formula, symmetry, theory, remark, result
ScAl₃N₄, No. 186, DFT (r2SCAN), -, ΔE_f -1.64 eV/atom
Na₁₂Sr₂Ca(CN₂)₉, No. 164, "r²SCAN, of the electrons alone, at long wavelengths", -, birefringence δ 0.033; n 1.701
PdHgAs, I4/mmm, DFT (PBEsol), -, elastic shear modulus 22 GPa; elastic modulus 62 GPa
Ba₄PdAs₂, No. 166, Boltzmann equation in r²SCAN+rVV10, -, fraction of the phonon thermal conductivity carried by interband tunneling at 300 K (r2SCAN BTE) 9.96 %; average phonon broadening relative to mode frequency at 300 K from the BTE with the r2SCAN functional 4.19 %
InAlO3, P63/mmc, DFT (r2SCAN), -, average volume per atom 10.9 A^3/atom
NiAlSi, No. 216, "r²SCAN, from the optical spectrum", -, Drude plasma frequency 7.38 eV
NiVO₃, No. 2, r²SCANh, -, magnetization M 0.00 μB/atom
Na2Ni5CoO12, P2/m, r²SCAN+U, the magnetic order is undecided, magnetization M 0.05 μB/atom